Calculated properties

At the ωB97M-V/C-PCM//B3LYP-D4 level, Mo–O bond cleavage in MoO₂(OH)-OMoO₂OH (a cluster model of MoO₃) by HF in aqueous solution (with 6 more explicit water molecules and 1 mol dm⁻³ etchant, entering group attaches to the metal first, not the most favourable route found) (remark: this method missed its lab check; the metal has fewer neighbors than in many solids, so may react far more easily than its film; the metal may hold too few waters; ωB97M-V's barriers on metals are below measured ones; forms with a further bridge, which can be much lower, were left out) shows an overall free-energy barrier ΔG‡ (25 °C, largest climb from the reactants or any earlier minimum) of 71.2 kJ mol⁻¹. At the LC-ωPBE-D3(BJ)/SMD//B3LYP-D4 level, the aqueous cleavage of the Si-O bond of Si(CH3)(OH)2-OSiH3 (a cluster model of a low-k organosilicate) by HF2⁻ (1 further explicit water, etchant at 1 mol/L, associative path) (remark: this method missed its lab check; with so few waters the barrier may be far off) shows an overall free-energy barrier ΔG‡ (25 °C, largest climb from the reactants or any earlier minimum) of 62.0 kJ mol⁻¹ and a per-bond log10 TST rate (rate in s⁻¹) for 1 M etchant at T = 25 °C of 1.9. At the LC-ωPBE-D3(BJ)/SMD//B3LYP-D4 level, Hf–N bond scission by H₃PO₄(aq) in the HfF₃-NH₂ cluster model of an oxidized Hf nitride surface (3 extra explicit H2O, [etchant] = 1 M, incoming ligand coordinates to the metal first) (remark: this method missed its lab check; the metal has fewer neighbors than in many solids, so may react far more easily than its film; the metal may hold too few waters; ωB97M-V's barriers on metals are below measured ones) shows an overall free-energy barrier ΔG‡ (25 °C, largest climb from the reactants or any earlier minimum) of 55.6 kJ mol⁻¹ and a per-bond log10 TST rate (rate in s⁻¹) for 1 M etchant at T = 25 °C of 3.0. According to PBE0-D3(BJ)/SMD//B3LYP-D4, the rupture of the Si–N linkage upon H₂F₃⁻ attack on Si(NH₂)F₂–NHSiH₃ (a molecular model of silicon nitride) in aqueous media (3 extra explicit H2O, [etchant] = 1 M, associative alternative to the lowest pathway found) (remark: this method missed its lab check; rough, as a constrained structure stands in for a saddle; ωB97M-V's Si-N barriers are far below those from measured etch rates) has an overall free-energy barrier ΔG‡ (25 °C, largest climb from the reactants or any earlier minimum) of 47.4 kJ mol⁻¹. At the LC-ωPBE-D3(BJ)/SMD//B3LYP-D4 level, Si-Si bond cleavage in SiH₂(SiH₃)-SiH₃ (a cluster model of silicon) by OH⁻ in aqueous solution (without additional explicit water molecules, etchant 1 mol L⁻¹, associative route) (remark: this method missed its lab check; with so few waters the barrier may be far off) shows an overall free-energy barrier ΔG‡ (25 °C, largest climb from the reactants or any earlier minimum) of 33.7 kJ mol⁻¹ and a per-bond log10 TST rate (rate in s⁻¹) for 1 M etchant at T = 25 °C of 6.9. According to PBE0-D3(BJ)/SMD//B3LYP-D4, the aqueous cleavage of the Si-N bond of Si(SiH3)2(NH2)-NHSiH3 (a cluster model of silicon-rich nitride) by water (helped by H3PO4) (3 further explicit waters, etchant at 1 mol/L, associative path) (remark: this method missed its lab check; probably overstates the barrier, as another protonated group would leave first; ωB97M-V's Si-N barriers are far below those from measured etch rates) has an overall free-energy barrier ΔG‡ (25 °C, largest climb from the reactants or any earlier minimum) of 42.5 kJ mol⁻¹ and a per-bond log10 TST rate (rate in s⁻¹) for 1 M etchant at T = 25 °C of 5.4. According to ωB97M-V/C-PCM//B3LYP-D4, the aqueous oxidation of the Si-Sb bond of SiF3-SbH2 (a cluster model of antimony-doped silicon) by HO2⁻ (multistep oxidation in 1 M etchant with 3 extra explicit solvent waters) (remark: this method missed its lab check) has an overall free-energy barrier ΔG‡ (25 °C, largest climb from the reactants or any earlier minimum) of 23.7 kJ mol⁻¹ and a per-bond log10 TST rate (rate in s⁻¹) for 1 M etchant at T = 25 °C of 8.6. At the LC-ωPBE-D3(BJ)/SMD//B3LYP-D4 level, SiF₃–OSi(OH)₃ + H₃O⁺(aq) (Si–O acid hydrolysis, SiO₂ cluster model) (1 explicit waters beyond the reactants, c(etchant) = 1 mol/L, associative) (remark: this method missed its lab check; a lower path may exist; with so few waters the barrier may be far off) shows an overall free-energy barrier ΔG‡ (25 °C, largest climb from the reactants or any earlier minimum) of 103.6 kJ mol⁻¹ and a per-bond log10 TST rate (rate in s⁻¹) for 1 M etchant at T = 25 °C of -5.4. At the ωB97M-V/C-PCM//B3LYP-D4 level, neutral hydrolysis in water of the Si–C linkage in Si(OH)₃–C₆H₅ (cluster model of a low-k film as made or after plasma exposure) (direct reaction in pure water with no adduct, 3 more waters included explicitly, alternative to the lowest route found) (remark: this method missed its lab check) shows an overall free-energy barrier ΔG‡ (25 °C, largest climb from the reactants or any earlier minimum) of 175.8 kJ mol⁻¹. According to r2SCAN-D4/SMD//B3LYP-D4, the aqueous cleavage of the Si-Sb bond of SiH2(OH)-SbH2 (a cluster model of antimony-doped silicon) by F⁻ with NH4⁺ (3 further explicit waters, etchant at 1 mol/L, its parts already together, associative path) (remark: this method missed its lab check; the vibrations don't confirm a saddle) has an overall free-energy barrier ΔG‡ (25 °C, largest climb from the reactants or any earlier minimum) of 40.9 kJ mol⁻¹ and a common logarithm of the transition-state theory (TST) rate per bond per second with 1 molar pre-associated etchant at 25 °C of 5.6. At the ωB97M-V/SMD//B3LYP-D4 level, the wet-etch step in which aqueous HF₂⁻ breaks the Si-N bond of the SiCN cluster model SiF₃-N(CH₃)SiH₃ (with 3 extra explicit water molecules and 1 M etchant, via an associative route) (remark: this method missed its lab check; ωB97M-V's Si-N barriers are far below those from measured etch rates) shows an overall free-energy barrier ΔG‡ (25 °C, largest climb from the reactants or any earlier minimum) of 28.2 kJ mol⁻¹, a per-bond log10 TST rate (rate in s⁻¹) for 1 M etchant at T = 25 °C of 7.9 and a log k2 (Eyring, per bond, k2 in M⁻¹ s⁻¹, 25 °C, infinite dilution) of 7.9. At the LC-ωPBE-D3(BJ)/SMD//B3LYP-D4 level, Si-N bond breaking in silicon nitride (modeled by the cluster Si(NHSiH₃)(NH₂)₂-NH₂) by an aqueous etchant of HF plus H₃PO₄ (3 extra explicit H2O, [preassociated etchant] = 1 M, associative alternative to the lowest-energy path found) (remark: this method missed its lab check; ωB97M-V's Si-N barriers are far below those from measured etch rates) shows an overall free-energy barrier ΔG‡ (25 °C, largest climb from the reactants or any earlier minimum) of 72.3 kJ mol⁻¹. According to ωB97M-V/SMD//B3LYP-D4, the aqueous cleavage of the Si-O bond of Si(OH)3-OC2H5 (a cluster model of deposited SiO2) by water (in pure water, 3 extra waters treated explicitly, associative pathway other than the most favorable one found) (remark: this method missed its lab check) has an overall free-energy barrier ΔG‡ (25 °C, largest climb from the reactants or any earlier minimum) of 94.0 kJ mol⁻¹. At the PBE0-D3(BJ)/SMD//B3LYP-D4 level, W–O bond cleavage in WO₂(OH)-OWO₂OH (a cluster model of WO₃) by HBr in aqueous solution (with 3 extra waters treated explicitly, 1 mol L⁻¹ preassembled etchant, metal first coordinates the incoming group) (remark: this method missed its lab check; the metal has fewer neighbors than in many solids, so may react far more easily than its film; the metal may hold too few waters; ωB97M-V's barriers on metals are below measured ones; forms with a further bridge, which can be much lower, were left out) shows an overall free-energy barrier ΔG‡ (25 °C, largest climb from the reactants or any earlier minimum) of 49.0 kJ mol⁻¹ and a common logarithm of the transition-state theory (TST) rate per bond per second with 1 molar pre-associated etchant at 25 °C of 4.2. According to r2SCAN-D4/SMD//B3LYP-D4, the wet-etch step in which aqueous HF₂⁻ breaks the Mo-O bond of the MoO₃ cluster model MoO₂(OH)-OMoO₂OH (no further explicit waters, etchant at 1 mol/L, an alternative to the lowest path found, a path on which the metal first binds the new group) (remark: this method missed its lab check; the metal has fewer neighbors than in many solids, so may react far more easily than its film; the metal may hold too few waters; with so few waters the barrier may be far off; ωB97M-V's barriers on metals are below measured ones; forms with a further bridge, which can be much lower, were left out) has an overall free-energy barrier ΔG‡ (25 °C, largest climb from the reactants or any earlier minimum) of 31.4 kJ mol⁻¹. At the LC-ωPBE-D3(BJ)/SMD//B3LYP-D4 level, the aqueous cleavage of the Si-O bond of Si(OH)2-O in the ring Si(OH)2O(SiH2O)4 (a cluster model of SiO2) by HF with HCl (with 3 extra water molecules treated explicitly, 1 mol L⁻¹ preassembled etchant, via an associative pathway) (remark: this method missed its lab check) shows an overall free-energy barrier ΔG‡ (25 °C, largest climb from the reactants or any earlier minimum) of 59.9 kJ mol⁻¹ and a common logarithm of the transition-state theory (TST) rate per bond per second with 1 molar pre-associated etchant at 25 °C of 2.3. According to ωB97M-V/SMD//B3LYP-D4, the aqueous cleavage of the Zr-O bond of Zr(OH)2F-OZr(OH)3 (a cluster model of ZrO2) by HF2⁻ (3 further explicit waters, etchant at 1 mol/L, an alternative to the lowest path found, a path on which the metal first binds the new group) (remark: this method missed its lab check; the metal has fewer neighbors than in many solids, so may react far more easily than its film; the metal may hold too few waters; ωB97M-V's barriers on metals are below measured ones; forms with a further bridge, which can be much lower, were left out) has an overall free-energy barrier ΔG‡ (25 °C, largest climb from the reactants or any earlier minimum) of 57.3 kJ mol⁻¹. According to ωB97M-V/SMD//B3LYP-D4, In–P bond cleavage in In(OH)₂(H₂O)-PH₂ (a cluster model of InP) by HF in aqueous solution (4 extra explicit H2O, [etchant] = 1 M, incoming ligand coordinates to the metal first) (remark: this method missed its lab check; the metal has fewer neighbors than in many solids, so may react far more easily than its film; the metal may hold too few waters; ωB97M-V's barriers on metals are below measured ones) has a ΔG‡ at 25 °C (maximum rise in G from the reactants or any prior on- or off-path minimum) of 83.2 kJ mol⁻¹ and a per-bond log10 TST rate (rate in s⁻¹) for 1 M etchant at T = 25 °C of -1.8. According to r2SCAN-D4/SMD//B3LYP-D4, H₃O⁺-mediated hydrolytic cleavage of the Si-O linkage in Si(C₂H₅)(CH₃)₂-OSiH₃, a cluster model for a silylated oxide or low-k dielectric film, in water (reactants plus 3 explicit H2O, etchant conc. 1 M, direct non-adduct route) (remark: this method missed its lab check; probably too high, as the hydronium must stay beside the bond) has an overall free-energy barrier ΔG‡ (25 °C, largest climb from the reactants or any earlier minimum) of 106.1 kJ mol⁻¹ and a per-bond log10 TST rate (rate in s⁻¹) for 1 M etchant at T = 25 °C of -5.8. At the ωB97M-V/SMD//B3LYP-D4 level, Si–O bond cleavage in Si(OH)₃-OSiH₃ (a cluster model of SiO₂) by H₃PO₄ in aqueous solution (with 6 extra explicit water molecules and 1 M etchant, via an associative route) (remark: this method missed its lab check) shows an overall free-energy barrier ΔG‡ (25 °C, largest climb from the reactants or any earlier minimum) of 65.3 kJ mol⁻¹, a per-bond log10 TST rate (rate in s⁻¹) for 1 M etchant at T = 25 °C of 1.4 and a log k2 (Eyring, per bond, k2 in M⁻¹ s⁻¹, 25 °C, infinite dilution) of 1.4. At the DLPNO-CCSD(T)/CBS//B3LYP-D4 plus ωB97M-V/SMD solvation level, Si-Si bond cleavage in SiH(SiH₃)₂-SiH₃ (a cluster model of silicon) by F⁻ in aqueous solution (with 3 extra explicit water molecules and 1 M etchant, via an associative route) (remark: this method missed its lab check) shows an overall free-energy barrier ΔG‡ (25 °C, largest climb from the reactants or any earlier minimum) of 126.1 kJ mol⁻¹ and a per-bond log10 TST rate (rate in s⁻¹) for 1 M etchant at T = 25 °C of -9.3. According to ωB97M-V/SMD//B3LYP-D4, Si–Si bond oxidation by H₂O₂ in the presence of HF in water (SiH(OH)₂-SiH₃ cluster model of Si) (3 more explicit waters, c(etchant) = 1 mol/L, etchant preassembled, oxidation in multiple steps) (remark: this method missed its lab check) has an overall free-energy barrier ΔG‡ (25 °C, largest climb from the reactants or any earlier minimum) of 91.6 kJ mol⁻¹ and a common logarithm of the transition-state theory (TST) rate per bond per second with 1 molar pre-associated etchant at 25 °C of -3.3. At the ωB97M-V/SMD//B3LYP-D4 level, the aqueous cleavage of the Si-Si bond of SiF-Si at a corner of a ten-atom cage cut from silicon and capped with H, as on a (111) face (a cluster model of silicon) by water (helped by NH3) (3 further explicit waters, etchant at 1 mol/L, associative path) (remark: this method missed its lab check) shows an overall free-energy barrier ΔG‡ (25 °C, largest climb from the reactants or any earlier minimum) of 49.8 kJ mol⁻¹, a per-bond log10 TST rate (rate in s⁻¹) for 1 M etchant at T = 25 °C of 4.1 and a log k2 (Eyring, per bond, k2 in M⁻¹ s⁻¹, 25 °C, infinite dilution) of 4.1. According to PBE0-D3(BJ)/SMD//B3LYP-D4, the aqueous cleavage of the Si-Si bond of Si(SiH3)2(OH)-SiH3 (a cluster model of silicon) by NH3 (3 further explicit waters, etchant at 1 mol/L, associative path) (remark: this method missed its lab check; rough, as its top isn't a saddle) has an overall free-energy barrier ΔG‡ (25 °C, largest climb from the reactants or any earlier minimum) of 117.1 kJ mol⁻¹ and a per-bond log10 TST rate (rate in s⁻¹) for 1 M etchant at T = 25 °C of -7.7. At the ωB97M-V/SMD//B3LYP-D4 level, the aqueous cleavage of the Sn-O bond of Sn(OH)3-OSn(OH)2CH3 (a cluster model of a tin-oxo resist) by HF2⁻ (3 further explicit waters, etchant at 1 mol/L, a path on which the metal first binds the new group) (remark: this method missed its lab check; the metal has fewer neighbors than in many solids, so may react far more easily than its film; the metal may hold too few waters; ωB97M-V's barriers on metals are below measured ones; forms with a further bridge, which can be much lower, were left out) shows an overall free-energy barrier ΔG‡ (25 °C, largest climb from the reactants or any earlier minimum) of 42.8 kJ mol⁻¹ and a per-bond log10 TST rate (rate in s⁻¹) for 1 M etchant at T = 25 °C of 5.3. According to r2SCAN-D4/SMD//B3LYP-D4, the Si-O bond of Si(OH)₂-O in the Si(OH)₂O(SiH₂O)₄ ring broken by aqueous H₃PO₄ plus H₃O⁺, as a cluster model of SiO₂ (3 extra explicit H2O, [preassociated etchant] = 1 M, associative alternative to the lowest-energy path found) (remark: this method missed its lab check; the vibrations don't confirm a saddle) has an overall free-energy barrier ΔG‡ (25 °C, largest climb from the reactants or any earlier minimum) of 73.7 kJ mol⁻¹. According to r2SCAN-D4/SMD//B3LYP-D4, hydrolytic Si–F bond cleavage by aqueous acid (H₃O⁺) in the Si(SiH₃)₃–F cluster model of halogen-etched Si (reactants plus 2 explicit H2O, etchant conc. 1 M, direct non-adduct route) (remark: this method missed its lab check; probably too high, as the hydronium must stay beside the bond) has an overall free-energy barrier ΔG‡ (25 °C, largest climb from the reactants or any earlier minimum) of 81.8 kJ mol⁻¹ and a per-bond log10 TST rate (rate in s⁻¹) for 1 M etchant at T = 25 °C of -1.5. At the ωB97M-V/C-PCM//B3LYP-D4 level, aqueous-phase Si–N bond breaking by HF in silicon nitride modeled by the SiF₃-N(SiH₃)₂ cluster (with 6 extra explicit water molecules and 1 M etchant, via an associative route) (remark: this method missed its lab check; ωB97M-V's Si-N barriers are far below those from measured etch rates) shows an overall free-energy barrier ΔG‡ (25 °C, largest climb from the reactants or any earlier minimum) of 36.0 kJ mol⁻¹ and a per-bond log10 TST rate (rate in s⁻¹) for 1 M etchant at T = 25 °C of 6.5. According to PBE0-D3(BJ)/SMD//B3LYP-D4, Ta–O bond cleavage in TaO(OH)₂-OTaO(OH)₂ (a cluster model of Ta₂O₅) by F⁻ in aqueous solution (etchant at 1 mol/L, no additional explicit waters, path with prior binding of the new group to the metal) (remark: this method missed its lab check; the metal has fewer neighbors than in many solids, so may react far more easily than its film; the metal may hold too few waters; with so few waters the barrier may be far off; ωB97M-V's barriers on metals are below measured ones; forms with a further bridge, which can be much lower, were left out) has an overall free-energy barrier ΔG‡ (25 °C, largest climb from the reactants or any earlier minimum) of 72.6 kJ mol⁻¹ and a per-bond log10 TST rate (rate in s⁻¹) for 1 M etchant at T = 25 °C of 0.1. According to PBE0-D3(BJ)/SMD//B3LYP-D4, aqueous-phase Si–O bond scission by H2O, assisted by NH₃, in the Si(OH)₃–OB(OH)₂ cluster model of borosilicate glass (with 3 extra explicit water molecules and 1 M etchant, via an associative route) (remark: this method missed its lab check) has an overall free-energy barrier ΔG‡ (25 °C, largest climb from the reactants or any earlier minimum) of 50.2 kJ mol⁻¹ and a per-bond log10 TST rate (rate in s⁻¹) for 1 M etchant at T = 25 °C of 4.0. At the r2SCAN-D4/SMD//B3LYP-D4 level, aqueous-phase Si–N bond scission via acidic hydrolysis with H₃O⁺ at the SiF₂-NH site of a SiF₂NH(SiH₂NH)₃ ring cluster representing silicon nitride (with 3 extra explicit water molecules and 1 M etchant, via an associative route) (remark: this method missed its lab check; ωB97M-V's Si-N barriers are far below those from measured etch rates) shows an overall free-energy barrier ΔG‡ (25 °C, largest climb from the reactants or any earlier minimum) of 53.2 kJ mol⁻¹ and a per-bond log10 TST rate (rate in s⁻¹) for 1 M etchant at T = 25 °C of 3.5. At the ωB97M-V/SMD//B3LYP-D4 level, the aqueous oxidation of the Si-H bond of SiH(SiH3)2-H (a cluster model of silicon) by HO2⁻ (no further explicit waters, etchant at 1 mol/L, multistep oxidation) (remark: this method missed its lab check; probably too high, as this functional overestimates saddles with a long O-O bond; with so few waters the barrier may be far off) shows an overall free-energy barrier ΔG‡ (25 °C, largest climb from the reactants or any earlier minimum) of 64.0 kJ mol⁻¹, a per-bond log10 TST rate (rate in s⁻¹) for 1 M etchant at T = 25 °C of 1.6 and a log k2 (Eyring, per bond, k2 in M⁻¹ s⁻¹, 25 °C, infinite dilution) of 3.0.